DFT results

The band of the rock of CH3 bonded to Si (the 2nd highest in wavenumber of 3 such; 2 modes per cell) at the reacting site before the step O-SiMe3* + Al2Me6 → O-Al2Me5* + SiMe4 (earlier: SiMe3(NMe2) binds at O-H and loses NMe2 as HNMe2) on hydroxylated α-Al2O3(0001), with 15.3 bridging OH per nm² (1.4 nm² cell) was studied in DFT-PBEsol (remark: not checked against measurements), where its infrared intensity I<sub>⊥</sub> (per cell, field perpendicular to the surface plane) equals 4.2 km/mol. The band of the rock of AsH2 bonded to Si (one mode per cell) at the reacting site after the step AsH3(g) → AsH2* + H* (at the two atoms of one dimer (bare Si and bare C)) on clean Si(001)-2×1 (2.4 nm² cell) was studied in DFT-PBEsol (remark: not checked against measurements; the product may have lower forms; rough, from few k-points), where its I<sub>IR</sub> per cell (in-plane, x + y) equals 480 km/mol. The band of the torsion of OH bonded to Si (one mode per cell) at the reacting site after the step Hf-O-H* + ZrCl4 → Hf-O-ZrCl3* + HCl (earlier: HfCl4 binds at O-H and loses Cl as HCl, then H2O replaces the grafted group's Cl with OH, releasing HCl (three times)) on α-cristobalite SiO2(101) with 4.9 single silanols per nm² (1.6 nm² cell) was studied in r2SCAN+rVV10 (remark: not checked against measurements; the product may have lower forms; less sure, as it couples to atoms that were held), where its infrared intensity I<sub>⊥</sub> (per cell, field perpendicular to the surface plane) equals 0.3 km/mol. Within r2SCAN+rVV10, the band of the symmetric Ru-Si stretch of SiH bonded to three Ru (one mode per cell) at the reacting site after the step SiH3(NiPr2) → SiH3* + NiPr2* on pristine Ru(0001) (1.0 nm² cell) (remark: not checked against measurements; the product may have lower forms) is found to have an infrared intensity I<sub>⊥</sub> (per cell, field perpendicular to the surface plane) of 1.5 km/mol. The band of the antisymmetric N-H stretch of NH2 bonded to Mo (mixed with the antisymmetric N-H stretch of weakly hydrogen-bonded NH2 bonded to Si; one mode per cell) at the reacting site after the step N-MoF5* + NH3 → N-MoF4(NH2)* + HF (earlier: MoF6 binds at N-H and loses F as HF; one surface proton had also moved) on β-Si3N4(0001) with 6.0 NH2 and 6.0 NH per nm² (1.5 nm² cell) was studied in r2SCAN+rVV10 (remark: not checked against measurements; the product may have lower forms), where its infrared intensity I<sub>⊥</sub> (per cell, field perpendicular to the surface plane) equals 5.0 km/mol. The band of the W-C stretch of C bonded to O and W (mixed with the skeletal bend at C bonded to O and W; 2 modes per cell) at the reacting site after the step W(CO)6 → W(CO)5* + CO* on pristine Mo(110) (1.1 nm² cell) was studied in rev-vdW-DF2 (remark: not checked against measurements; the product may have lower forms), where its infrared intensity I<sub>⊥</sub> (per cell, field perpendicular to the surface plane) equals 9.6 km/mol.